DFT results

The Kᵢ defect in diamond-cubic germanium was studied in r²SCAN, where its K–Ge nearest-neighbour bond length for charge +1 equals 2.66 angstrom.